Formula; Case; Theory; Remark; Result
amorphous Si₃N₄ with 4.3×10¹⁴ cm⁻² NH₂ and 4.3×10¹⁴ cm⁻² NH; butylamine adsorbed, surface cell area 1.16 nm², p = 10 Pa; transition-state theory on rev-vdW-DF2//r2SCAN+rVV10; "not checked against measurements; one patch of a glass that a learned potential made; the slab has a lower form"; log10(equilibrium coverage) of the molecularly adsorbed species at 250 °C, as a fraction of sites and with reactions neglected -7.5
W (110), bare; "MoCl5 adsorbed on a full inhibitor layer of ethanol (bound by EtOH → C2H5O* + ½ H2; 6.7 per nm²), surface cell area 1.48 nm², p = 10 Pa"; transition-state theory on optB88-vdW//r2SCAN+rVV10; "not checked against measurements; each molecule is taken to wait as the bound ion; the adsorbed precursor is ionized, so this holds only at about one per cell; with estimated vibrations"; log10(equilibrium coverage) of the molecularly adsorbed species at 400 °C, as a fraction of sites and with reactions neglected -0.1